Simulation summary

When an O atom (bonded to 3 Ga; 2.65 Å from the defect) at an O vacancy holding one H (charge +1; as H on metal; the missing O was bonded to 3 Ga; nearest metals Ga at 1.9 Å, Ga at 2.1 Å, Ga at 2.3 Å, In at 3.0 Å and Ga at 3.4 Å) in a-In-Ga-O (cation ratio In:Ga = 1:5) is calculated with LAK on r2SCAN geometries (remark: such values missed their lab check; a learned potential made the glass), the nuclear quadrupole coupling constant C_Q of ¹⁷O is 5.35 MHz.